* m-HfO2, S(O)–W(Hf) center, charge +1, spin 1/2, on the O site with 4 Hf at a mean 2.20 Å, about C1 symmetry: r2SCAN on HSE06 geometries net unpaired spin on all hafnium atoms combined 0.06 electrons, net unpaired spin on all oxygen atoms combined 0.19 electrons, net unpaired spin on all sulfur atoms combined 0.04 electrons, net unpaired spin on all tungsten atoms combined 0.72 electrons